crystal & symmetry & system & method & remark & result & observed \\
\hline
ScBi$_2$O$_4$Br & P4/mmm, no. 123 & - & HSE06 & - & calculated least direct gap 2.92 eV & - \\
H|Ge1Si1|H at +1% strain with 15×10¹² electrons per cm² & - & - & r2SCAN & - & Stark shift of the gap 17 meV & - \\
Na-doped SnSe (10^18.56 cm⁻³) grown at 300 °C with an anion share of 1 & - & - & VASP (PBEsol with hybrid band edges) & - & log10 of the holes per cm³ 18.57; supersaturation -0.203 eV & - \\
CdI & I4/mmm, no. 139 & - & r2SCAN+rVV10 & - & density 5.86 g/cm³; energy above competing phases 130 meV/atom; cohesive energy 1.79 eV/atom & - \\
VK$_3$O$_4$ & P2$_1$3, no. 198 & - & r2SCAN & - & density 2.73 g/cm³; energy above competing phases 17 meV/atom; cohesive energy 4.68 eV/atom & - \\
CsCaSb & P4/nmm & - & HSE06 & - & calculated least direct gap 2.52 eV & - \\
TiCo$_2$Ge & Fm$\bar{3}$m, no. 225 & - & r2SCAN & - & volume 12.2 Å³/atom & - \\
Bi$_4$K$_3$Te$_8$ & P$\bar{3}$m1, no. 164 & compare: mixture & PBEsol & - & band gap in PBEsol 0.00 eV & - \\
Zn-doped Si (10^16.95 cm⁻³) grown at 1100 °C & - & - & our DFT code (r2SCAN) & in holes, at the solubility limit & log10 of the doping limit per cm³ 16.90 & - \\
CrFeF$_4$ & C2/m, no. 12 & - & r2SCAN & - & net magnetic moment 0.00 μB/atom & - \\
GaP containing 2×10¹⁶ cadmium atoms/cm³ at a strain of +0.6% & - & - & VASP (PBEsol) & the next with an even envelope & splitting to the next level 31.9 meV & - \\
SiC: 4H-SiC with 2 Al and 3 C added, and 2 Si removed, in charge state −1, structure 5e2050 & - & - & our DFT code (PBEsol) & - & energy from the start 0.15 eV & - \\
1000 nm layer of Ga$_{16}$In$_{20}$N$_{36}$ (doping concentration 1E18/cm³) with mercury impurities & - & - & VASP (HSE06 on PBE+U geometries) & - & level above the valence edge 0.6997 eV; log10 of the SRH lifetime -8.99 s & - \\
PaY$_2$PO$_4$ & R$\bar{3}$m, no. 166 & - & r2SCAN & - & net magnetic moment 0.00 μB/atom & - \\
Cd2SCl2 & P-3m1 & - & r2SCAN+rVV10 & - & density 4.78 g/cm³; cohesive energy 2.83 eV/atom & - \\
PrPdCu₄ intermetallic & F4̄3m & - & r2SCAN & - & formation energy -0.28 eV/atom & - \\
GaAuPt$_2$ & P4/nmm, no. 129 & (001) surface plane & r2SCAN & - & work function 5.21 eV & - \\
Ir$_4$K$_3$Ge$_4$ & I$\bar{4}$3m, no. 217 & - & r2SCAN+rVV10 & - & net magnetic moment 0.00 μB/atom & - \\
WTe$_2$ & Pnma, no. 62 & - & r2SCAN+D4 & - & formation energy -0.12 eV/atom & WTe2 (Pmn21): formation enthalpy = -38 kJ/mol (single crystal, 298.15 K, fluorine combustion calorimetry) \\
Σ7(21$\bar{3}$0) grain boundary in titanium with segregated nickel & - & - & PBE & - & work of separation 3.32 J/m²; segregation energy -0.789 eV per solute; segregation energy of the least bound solute -0.789 eV & - \\
Cu$_{12}$La$_5$Ba$_2$ & P6/mmm, no. 191 & - & r2SCAN & - & volume 23.8 Å³/atom & - \\
CdSb$_2$O$_6$ & P$\bar{3}$1m, no. 162 & - & r2SCAN+rVV10 & - & density 6.57 g/cm³; cohesive energy 4.27 eV/atom & - \\
BaNaSb & P4/nmm, no. 129 & - & r2SCAN+rVV10 & - & volume 34.9 Å³/atom & - \\
cubic Rb$_2$TeI$_6$ & - & - & r2SCAN+rVV10 & - & volume 43.1 Å³/atom & - \\
Al$_5$Co$_3$Fe$_2$ & R$\bar{3}$m, no. 166 & - & r2SCAN & the magnetic order is undecided & net magnetic moment 0.04 μB/atom & - \\
HgBiO$_2$Cl & Cmcm, no. 63 & - & HSE06 & - & calculated least direct gap 1.74 eV & - \\
CaAl2O4 & P2/m & - & r2SCAN & - & net magnetic moment 0.00 μB/atom & - \\
CuCa$_2$ & I4/mmm, no. 139 & - & r2SCAN & - & volume 28.4 Å³/atom & - \\
Gd$_2$O$_2$ClF & Amm2, no. 38 & - & r2SCAN & - & density 6.97 g/cm³; energy above competing phases 19 meV/atom; cohesive energy 6.37 eV/atom & - \\
AcSBr & R$\bar{3}$m, no. 166 & - & r2SCAN+rVV10 & - & density 5.94 g/cm³; cohesive energy 5.27 eV/atom & - \\
NaB$_2$AsO$_6$ & R$\bar{3}$, no. 148 & ion: Na, by: vacancy, directions: 1 & a learned potential (on structures that it relaxed and DFT didn't) & - & migration barrier for Na by vacancies along the easiest path, by a learned potential 2.20 eV & - \\
Th$_3$Yb$_2$ & P$\bar{3}$m1, no. 164 & - & r2SCAN+rVV10 & - & volume 31.7 Å³/atom & - \\